First-principles data

[rSCAN] BiLuSi₂O₇ in #5: theoretical min. direct gap = 4.063 eV
[DFT-PBEsol] InAl4As4Sb in I-4m2, +2.4% biaxial strain in the (001) plane: me* = 0.08 m_e
[DFT-r2SCAN] AuHf₃N in #221, -2% isotropic strain within the (110) plane: volume = 16.5 Å^3/atom
[rVV10] In₃Se₄ in #166, -1.2% uniaxial strain parallel to [1-100]: near-Fermi-level density of states (DOS, window half-width ≈ 0.2 eV) = 0.188 states/eV per atom, strain energy = 0.778 meV per atom, stress along the uniaxial loading direction (positive for tension) = -0.796 GPa
[HISS+SOC] LiLu2NbO6 in P21/c, +1.6% biaxial strain in the (010) plane: theoretical band gap = 5.96 eV
[TASK] GaMnInH₆ in #149: net magnetization = 0.16 μ_B/atom
[DFT-r2SCAN] Cu₄Mg₂SiGeS₆Se₂ in #8, pressurized to 10 GPa: me* = 0.37 m_e
[DFT-r2SCAN] ZnPdRuCa₂ in #44: ΔEf = -0.30 eV atom⁻¹
[DFT-PBEsol] Sn₂Co₃Cr₂ in #160, +1% isotropic strain within the (0001) plane: unit-cell parameter a = 4.167 Å, unit cell dimension c = 19.72 Å, calculated density = 8.702 g/cm3, mean nearest-neighbour distance = 2.472 Å, shortest Cr nearest-neighbour distance = 2.407 Å, distance from Cr to its farthest first-shell neighbor = 2.850 Å
[DFT-r2SCAN] CrLiKO₄ in #82, +2% isotropic strain within the (001) plane (remark: doubtful): directional harmonic mean hole mass ⟨1/mh*⟩⁻¹ = 6.670 m_e
[MACE-MPA-0 (machine-learned potential)] Hf₂SSeTe₂ in #25: volume = 29.4 Å^3/atom
[PET-OMAD-S (machine-learned potential)] PbHg2ZnSe4 in R3m: volume = 29.0 Å^3/atom
[DFT-PBEsol] CuRh₂Ti₃ in #164: ΔEf = -0.53 eV atom⁻¹
[DFT-PBEsol] ZnAg₂Cl₄ in #39: ΔEf = -0.70 eV atom⁻¹
[DFT-PBEsol] WSr₂O₄ in #139: ΔEf = -2.58 eV atom⁻¹
[DD-RSH-CAM] C4H12Ag2N4O8Pt in P21/c: theoretical band gap = 5.45 eV